Simulation summary

At the r2SCAN with a full core hole level, an O atom (neighbours Zn at 1.93 Å (which has 4 O), Zn at 1.95 Å (4 O), In at 2.10 Å (5 O), Zn at 2.31 Å (4 O)) in low-density non-crystalline InGaZnO$_{4}$ (mass density 5.24 g/cm³) (pristine structure from quench run 8, 1 eV line broadening, absolute energy scale set by the measured peak of ZnO) (remark: such values missed their lab check; a learned potential made the glass) shows an O K-edge XANES onset energy at σ = 0.25 Mb of 531.79 eV, a spectral centroid E$_{c}$ of the oxygen K-edge absorption in the range 528 to 548 eV of 538.39 eV, a position of the 1st of 4 absorption peaks at the O K edge of 534.1 eV, a hν at the 2nd of 4 O K-edge absorption maxima of 536.9 eV, an O K-edge XANES peak position (peak 3 of 4) of 539.7 eV and a photon energy of the 4th of 4 absorption maxima at the oxygen K edge of 542.7 eV.
At the DD-PBE0 on HSE06 geometries level, the hydrogen-zirconium pair (H$_{i}$–Zr$_{La}$) in A-lanthanum oxide (charge +1, spin 1/2, about C1 symmetry, nucleus: Zr with 5 O at 2.05 to 2.22 Å and 1 H at 2.42 Å, part of the defect, 2.42 Å from the atom with the most spin) (remark: not checked against measurements; this charge is never the stable one) shows a ⁹¹Zr quadrupole coupling constant C$_{Q}$ of -47.6 MHz.
At the r2SCAN+rVV10 level, a surface Si atom (bonded to 3 Co and 3 Si, and to Cl of the adsorbate; 0.1 Å below the adsorbate-free surface's top heavy atom; one of 2 alike) beside reacted NbCl5 (split into Cl3Nb (on Co and Si) and 2 × Cl (on Si)) on uncovered (111) face of CoSi$_{2}$ with a terminal silicon–cobalt–silicon trilayer (adsorbate coverage of 0.91 per nm²) (remark: other products may be lower) shows a min. Si-Co bond distance of 2.30 Å, a longest Si-Co bond distance of 2.32 Å, a minimum bond distance r$_{min}$(Si–Si) of 2.51 Å, a longest Si–Si bond length of 2.57 Å and a Si–Cl(ads) bond length of 2.07 Å.
According to HSE06, C on O's site next to La on Al's site in α-Al2O3 (space group R-3c) (charge +1, spin 1/2, about C1 symmetry, nucleus: La with 9 O at 2.16 to 2.99 Å and 1 C at 2.38 Å, part of the defect, 2.38 Å from the atom with the most spin) (remark: this charge is never the stable one; the isotropic part lacks core polarization) has a ¹³⁹La isotropic hyperfine coupling constant of -27.7 MHz and a lanthanum-139 axial hyperfine parameter b (with A∥ = a + 2b) of 15.7 MHz.
At the BEEF-vdW on rev-vdW-DF2 geometries level, an ordered monolayer of the alcohol C12H26O (R-OH → RO* + ½ H2, R = dodecyl) on clean rhodium (111) surface (2-molecule cell, 4.6 molecules/nm²) (remark: not checked against measurements) shows a monolayer formation energy per molecule from the uncoated substrate and the vapor (negative values favorable) of -0.64 eV and a work function of the unfunctionalized surface of 5.36 eV.
At the LAK with a full core hole on r2SCAN geometries level, an O atom (neighbours Zn at 1.97 Å (which has 4 O), Zn at 2.03 Å (5 O), In at 2.21 Å (6 O), In at 2.22 Å (6 O); 3.74 Å from the defect) at an O vacancy (charge +2; the missing O was bonded to 3 In; nearest metals In at 2.1 Å, In at 2.3 Å, In at 2.9 Å, Zn at 2.9 Å and Zn at 3.1 Å) in amorphous oxide of In and Zn in the atomic ratio 1:5 (broadening = 1 eV, energy calibrated to expt. ZnO peak) (remark: such values missed their lab check; a learned potential made the glass; includes a lasting rearrangement of the glass) shows an O K-edge XANES onset energy at σ = 0.25 Mb of 531.56 eV, a spectral centroid E$_{c}$ of the oxygen K-edge absorption in the range 528 to 548 eV of 538.40 eV, a position of the 1st of 3 absorption peaks at the O K edge of 533.6 eV, a hν at the 2nd of 3 O K-edge absorption maxima of 537.0 eV and an O K-edge XANES peak position (peak 3 of 3) of 539.1 eV.
According to ωB97X-D3(BJ), the saddle point for the gas-phase ReF$_{6}$ + TiCl$_{4}$ → ReClF$_{5}$ + TiCl$_{3}$F ligand-exchange reaction (doublet PES, step 2 of 2) has an absolute value of the imaginary frequency of 48 cm^-1, a Σq_Hirshfeld (atoms of reactant 1) of -0.10 e and an excess of spin-up over spin-down electrons on the first reactant's atoms of 0.98.
According to r2SCAN, the Si_2Ge≡Ge• dangling bond with added O, near the SiO$_{2}$/relaxed Si$_{0.5}$Ge$_{0.5}$(001) interface (in the Si$_{0.5}$Ge$_{0.5}$, 0.9 Å away from interface 1) (remark: one site in one model; the site was built around H, so may be tight; a lower structure may be missing; the passivant also bonds to other atoms; its rebonding leaves an atom further out short of a bond; not checked against measurements) has a ΔE(passivation) with O$_{2}$ molecules as the source or sink of atoms, for ε$_{F}$ at midgap in Si$_{0.5}$Ge$_{0.5}$ (negative values exothermic) of -3.32 eV and a passivation reaction energy (negative if exothermic) from H2O, releasing H2 (Fermi level at mid-gap of Si0.5Ge0.5) of -0.84 eV.
According to RPBE//rev-vdW-DF2, CH$_{3}$CH$_{2}$O(ads) on Ru(0001) at a preadsorbed p-cymene coverage of 0.6 nm⁻² (1.59 nm² cell, cymene: p-cymene) (remark: the same calculation in rev-vdW-DF2 missed its lab check on clean surfaces; the clean surface's cell may differ in width) has a change in E$_{ads}$ with respect to the pristine surface (positive = less strongly bound) of 0.12 eV.
According to r2SCAN ΔSCF on r2SCAN+rVV10 geometries, a C atom (in C5H7O2; bonded to O and 2 C; one of 2 alike) of reacted acetylacetone (enol) (split into C5H7O2 (on Zr) and H (on O)) on pristine monoclinic ZrO$_{2}$(001) (adsorbate coverage of 0.93 per nm²) (remark: not checked against measurements; the surface is metastable, as it has a lower form; other products may be lower) has an initial-state part of the C 1s shift (relative to C bonded to O and 2 C in gaseous Hacac, C-O 1.25 Å, C-C 1.43 to 1.50 Å) of 1.56 eV.
According to PBEsol on HSE06 geometries, the sulfur-indium pair (S$_{Ge}$–In$_{Ge}$) in diamond-cubic germanium (space group Fd$\bar{3}$m, no. 227) (at the measured lattice, charge 0, spin 1/2, about C3v symmetry, nucleus: Ge with 4 Ge at 2.45 Å, 6.1 Å from the atom with the most spin, mean of 6 alike) (remark: the cell is far too small for this state; sensitive to the k-mesh; the isotropic part lacks core polarization) has an isotropic ⁷³Ge hyperfine constant of -16.7 MHz and a ⁷³Ge anisotropic hf coupling A$_{aniso}$ (A∥ = A$_{iso}$ + 2A_aniso) of -0.34 MHz.
According to r2SCAN+rVV10, the reaction Ge-S + NH3 → Ge-NH2 + H-S of one molecule with one Ge-S bond in amorphous GeS$_{2}$ network (reaction product at one 2.14 Å bond chosen for a low-energy saddle point, where the attacked Ge had 3 S neighbours and the leaving S had 2 Ge, its other bond lying at 100° to this one) (remark: a learned potential made the glass; the attacked bond doesn't fully break) has a Ge–S distance for the scissile bond (attacked to departing atom) of 2.35 Å, a Ge–N distance (attacked atom to the molecule's N) of 1.82 Å, an internuclear distance r from the transferred H to the N of the attacking molecule of 2.79 Å and a leaving S–transferred H separation of 1.37 Å.
At the DLPNO-CCSD(T)/CBS//B3LYP-D4 plus ωB97M-V/SMD solvation level, the aqueous oxidation of the Si-H bond of Si(SiH3)F2-H (a cluster model of silicon) by HO2⁻ (3 further explicit waters, etchant at 1 mol/L, multistep oxidation) (remark: this method missed its lab check; the change with temperature is unreliable) shows a log₁₀(k$_{TST}$/s⁻¹) per bond (80 °C, [etchant] = 1 M) of 3.9.
At the r2SCAN level, an O atom (neighbours Ga at 1.84 Å (which has 4 O), Zn at 1.97 Å (4 O), Zn at 2.02 Å (3 O), Zn at 2.18 Å (4 O); 2.63 Å from the defect) at an O vacancy holding one H (charge 0; as H on metal; the missing O was bonded to 1 Ga and 3 Zn; nearest metals Zn at 1.7 Å, Zn at 2.0 Å, Ga at 2.2 Å, Zn at 2.7 Å and Zn at 3.0 Å) in amorphous oxide of Ga and Zn in the atomic ratio 1:1 (remark: not checked against measurements; a learned potential made the glass; it may ionize in a larger cell; this form is never the stable one in HSE06) shows a ¹⁷O isotropic hfcc of -94.0 MHz, a smallest-magnitude principal value of the ¹⁷O hyperfine tensor of -86.0 MHz, a ¹⁷O hyperfine tensor eigenvalue of second-largest magnitude of -86.0 MHz and a ¹⁷O hyperfine tensor eigenvalue of greatest magnitude of -110 MHz.
At the LAK on r2SCAN geometries level, an O atom (bonded to 3 Ga; 3.36 Å from the defect) at interstitial H (charge -1; as a hydroxyl; nearest metals Ga at 2.4 Å, Ga at 2.6 Å, Zn at 2.7 Å, Ga at 3.0 Å and Ga at 3.2 Å) in amorphous oxide of Ga and Zn in the atomic ratio 5:1 (remark: such values missed their lab check; a learned potential made the glass; metals trap two of the electrons; includes a lasting rearrangement of the glass) shows a ¹⁷O C_Q of 4.79 MHz.
At the HSE06 on r2SCAN geometries level, an O atom (bonded to 1 In and 2 Ga; 3.91 Å from the defect) at interstitial H (charge -1; as H on metal; nearest metals Ga at 1.7 Å, Ga at 1.8 Å, Ga at 2.7 Å, Ga at 2.9 Å and Zn at 3.2 Å) in amorphous In-Ga-Zn-O (In:Ga:Zn = 1:4:1) (remark: such values missed their lab check; a learned potential made the glass; usually not the lowest form at this charge) shows a ¹⁷O C_Q of 4.77 MHz.
According to r2SCAN, an In atom (with a share of the trapped electrons; neighbours O at 2.09, 2.13, 2.20 and 2.20 Å; nearest metal In at 2.88 Å; 2.76 Å from the defect) at interstitial H (charge -1; as a hydroxyl; nearest metals In at 2.7 Å, In at 2.8 Å, In at 2.8 Å, In at 3.0 Å and In at 3.0 Å) in amorphous In-Ga-Zn-O (In:Ga:Zn = 10:1:1) (remark: such values missed their lab check, which had only other elements; a learned potential made the glass; metals trap two of the electrons, and in HSE06 such forms are almost never as stable as charge +1; includes a lasting rearrangement of the glass) has a quadrupole coupling constant C_Q of ¹¹⁵In of 219 MHz and a η$_{Q}$ of 0.78.
According to r2SCAN+rVV10, an F atom (bonded to Ga of the surface) of reacted ClF3 (split into Cl (on As and In), F (on Ga), F (on In) and F (on Ga and In)) on clean (110)-oriented In$_{0.5}$Ga$_{0.5}$As surface (adsorbate coverage of 0.69 per nm²) (remark: the alloy is an ordered stand-in; other products may be lower) has a d(F–Ga_surf) of 1.79 Å and a height above the topmost non-hydrogen atom of the adsorbate-free surface of 0.4 Å.
At the HSE06 ΔSCF on r2SCAN+rVV10 geometries level, an O atom (in C4H13N2O3Si; bonded to O and C) of the adsorbed product of the step O-SiH(NMe2)2* + O3 → O-SiH(NMe2)(NMeCH2-OOOH)* (earlier: SiH(NMe2)3 binds at O-H and loses NMe2 as HNMe2) on SiO$_{2}$(101) (α-cristobalite, single SiOH: 4.9 nm⁻²) (adsorbate coverage of 0.61 per nm²) (remark: its lab check passed, but had no case like this; the product may have lower forms; less sure, as electrons probably drifted into a level that the hole pulls down) shows a binding energy E$_{b}$ of the oxygen 1s level with respect to the vacuum level of the surface without adsorbates (calibrated to one measured line) of 539.08 eV and a binding energy offset of the oxygen 1s photoemission peak from the substrate's own peak of 1.12 eV.
According to PBEsol ΔSCF on HSE06 geometries, an O atom (bonded to 3 Al at 1.72 to 1.88 Å and 1 Zn at 2.08 Å; 2.4 Å from the defect's centre; 2.0 Å into the amorphous Al2O3 from the interface) at an O vacancy (charge +2; 0.1 Å into the amorphous Al2O3 from the interface) in a stack of a-Al$_{2}$O$_{3}$ on a-InGaZn$_{4}$O$_{7}$ (remark: atoms' shifts narrowly missed their lab check; one small model of the interface; includes a wider rearrangement of the stack) has a defect-induced shift in the O 1s binding energy of the same atom of 0.33 eV, an O 1s initial-state shift referenced to the same atom without the defect of 0.31 eV and a final-state contribution to the O 1s core-level shift relative to the same atom without the defect of 0.02 eV.
At the r2SCAN ΔSCF on r2SCAN+rVV10 geometries level, a Br atom (bonded to Hf; one of 4 alike) of intact adsorbed HfBr4 on β-Si$_{3}$N$_{4}$(0001) surface with 6.0 F and 6.0 NH per nm² (adsorbate coverage of 0.67 per nm²) (remark: its lab check passed, but had no case like this) shows a binding energy E$_{b}$ of the bromine 3d5/2 level with respect to the vacuum level of the surface without adsorbates (calibrated to one measured line) of 74.87 eV.
At the r2SCAN+rVV10 level, free-standing TiO$_{2}$ in the rutile structure (P42/mnm, (110) slab, thickness = 4 cation layers) (2×1 surface cell, 38 Å², top and bottom faces each with 1 substitutions of 2 Cl for one O) (remark: not checked against measurements) shows an average bond length in cation layer 1 from the surface (averaged over both surfaces) of 1.981 Å and an average bond length in cation layer 2 from the surface (averaged over both surfaces) of 1.948 Å.
At the RPBE//rev-vdW-DF2 level, SiCl$_{4}$* → SiCl$_{3}$* + Cl* on a NiSi(111) slab (Ni/Si-terminated) with a preadsorbed Cl coverage of 6.9 nm⁻² (surface cell area 1.16 nm²) (remark: the saddle has no imaginary mode on a rigid slab; the saddle is mainly another motion than the bond's breaking) shows an E$_{TS}$ relative to the gas-phase reactant of 3.20 eV and a ΔΔE_TS (covered − clean, each vs. gas phase) of 2.15 eV.
At the r2SCAN molecular dynamics level, the recoil ejection of AlF from the surface of (100)-oriented aluminum with 3.1 × 10¹⁴ fluorine atoms/cm² added to its bare surface (collective kick of the AlF unit (shared ligands in) along the surface normal, outward, 7 Al–Al and 1 F–Al bonds to the surface, Al at −3.82 Å relative to the highest atom, 1.27 nm² cell, 0 K, one 5.907 eV trajectory, departing species = kicked atoms with ligands that went along, minus any shed) shows a m$_{sph}$ of the departing fragment at t = 10.33 fs of 0.00 μB, a m$_{sph}$ of the departing fragment at t = 21.96 fs of 0.00 μB, a m$_{sph}$ of the departing fragment at t = 37.23 fs of 0.00 μB, a m$_{sph}$ of the departing fragment at t = 53.97 fs of 0.00 μB, a m$_{sph}$ of the departing fragment at t = 76.66 fs of 0.00 μB and a m$_{sph}$ of the departing fragment at t = 115.89 fs of 0.00 μB.